First-principles data

PBE run on K3VO4 [I-42m], P = 4 GPa finished: unit-cell edge length a = 5.500 Å, cell length c = 10.05 Å, mass density = 2.538 g/cm³, mean NN distance = 2.043 Å, mean K-site bond distance (CN = 4) = 2.572 Å; vs observed: K3VO4 (β, I-42m) at ambient pressure: a = 5.93, c = 8.11 Å (powder, X-ray diffraction)